Simulation summary

formula; space group; functional; result
CsKV2F8; P4/nmm; r²SCAN; magnetic moment per atom 0.0 Bohr magnetons per atom
W2MoO9; Cmmm; PBE; ΔE_f -2.1 eV per atom